First-principles data

With B3LYP-D4/C-PCM with no outer waters, we obtain for [Sc(C₆H₄O₂)(OH)(H₂O)₃] in aqueous solution (distorted octahedral, singlet, ligand bound by 2 phenolic O; ligand, in any protonation state: catecholate) a Sc–O(phenolic) bond length of 2.052 angstrom, a Sc–OOH distance of 1.979 angstrom, a min. Sc–water bond length of 2.246 angstrom and a maximum Sc–O(water) bond length of 2.290 angstrom.